LAK on r²SCAN geometries run on amorphous InGaZnO4 (cooled at 270 K/ps), O atom (bonded to 2 In, 1 Ga and 1 Zn; 3.36 Å from the defect) at an O vacancy (charge 0; the missing O was bonded to 2 In and 2 Zn; nearest metals In at 1.4 Å, Zn at 2.0 Å, Zn at 2.0 Å, Zn at 3.3 Å and Ga at 3.3 Å) (remark: such values missed their lab check; a learned potential made the glass; the structure isn't a minimum in HSE06; includes a lasting rearrangement of the glass) finished: ¹⁷O quadrupole coupling constant (C_Q) = 2.73 MHz